## NbSiC2 (P3m1, no. 156)
rSCAN results
remark: doubtful: it includes the strain energy of another functional's geometry
ΔHf: 0.0 eV atom⁻¹